Simulation summary

Compound	System	Functional	Remark	log10 of the uptake rate ratio of W(110) to HfO2 at 150 °C
bare W(110) versus amorphous HfO2 with 6.7 OH per nm²	initial uptake of tetrakis(dimethylamido)hafnium after the inhibitor pyrrole (100 Pa; a layer with a one-molecule gap in each cell wherever it stays), precursor at 10 Pa	transition-state theory on rev-vdW-DF2//r²SCAN+rVV10 (no better than guessing on published processes)	this method missed its lab check on sticking probabilities; first steps on ideal surfaces, not a film's selectivity; one patch of a glass that a learned potential made; this approach missed its lab check on selectivity; uptake on HfO2 is rough; uptake on W(110) may be too low	-1.6